Computed values

Crystal & Space group & Theory & Shear elastic modulus [GPa] & Elastic modulus (E) [GPa] \\
\hline
Al3Ca2Ge & Cm, #8 & r2SCAN & 33 & 82 \\